| compound | theory | remark | 0 K dissociation energy [eV] |
|---|---|---|---|
| the gas-phase dissociation GeHFCl2⁺ → GeHFCl + Cl⁺ | ωB97M-V//ωB97X-D3(BJ) | not checked against measurements | 5.60 |
| gas-phase dissociation TiCl3(OPh)⁺ → TiCl2(OPh)⁺ + Cl | ωB97M-V//ωB97X-D3(BJ) | not checked against measurements; a ground state's spin is unsure | 3.50 |
| gas-phase dissociation Hf(OMe)⁺ → Hf⁺ + OCH3 | ωB97M-V//ωB97X-D3(BJ) | not checked against measurements; spin-contaminated; an atom's spin-orbit lowering may be too small | 5.50 |
| gas-phase dissociation Pd(allyl)⁻ (rearranged) → Pd⁻ + allyl | ωB97M-V//ωB97X-D3(BJ) | not checked against measurements | 2.06 |